Calculated properties

Formula & Space group & Functional & Result \\
\hline
Mg$_{5}$ZnO$_{6}$ & No. 187 & HSE06+BSE & binding energy E$_{bind}$ of the lowest momentum-direct exciton 0.606 eV; optical gap (lowest bright exciton) 4.020 eV; BSE refractive index at 589 nm 1.821 \\
Sc$_{8}$Zr$_{2}$LiZn & No. 139 & MACE-MPA-0 (machine-learned potential) & formation energy from the elements -0.02 eV/atom \\
Y$_{2}$HfNbSi$_{2}$ & No. 115 & DFT-PBEsol & K$_{0}$ 103 GPa \\
GeNbSi2C3Sn & Cm & DFT-HSE06 & volume 15.1 A^3/atom \\